{"formula": "triclinic C16H11FO4", "sg": "No. 2", "xc": "r²SCAN+rVV10", "C 2p PDOS per atom integrated over occupied states": 2.6, "carbon 2p band centre (filled states only, valence band top at zero) [eV]": -5.36, "H 1s PDOS per atom integrated over occupied states": 0.6, "hydrogen 1s band centre (filled states only, valence band top at zero) [eV]": -6.24, "O 2p PDOS per atom integrated over occupied states": 4.4, "oxygen 2p band centre (filled states only, valence band top at zero) [eV]": -5.14}
{"formula": "tetragonal Co1 Pd4 Zn5", "sg": "No. 123", "xc": "DFT-r2SCAN", "shortest Co–Zn bond length [Å]": 2.51, "shortest Pd–Zn bond length [Å]": 2.60}
{"formula": "CuZnSi2O6", "sg": "C2/c", "xc": "r²SCAN+U", "average Bader volume per Cu atom [Å3]": 9.2, "average Bader volume per Zn atom [Å3]": 10.7, "average Bader volume per Si atom [Å3]": 2.8, "average Bader volume per O atom [Å3]": 14.2}
{"formula": "triclinic Al3 B1 Ca4 Cr1 O14 Si1", "sg": "No. 1", "xc": "r²SCAN+U", "elastic constant C45 [GPa]": -7.1, "elastic constant C46 [GPa]": -2.7, "elastic constant C56 [GPa]": 3.0}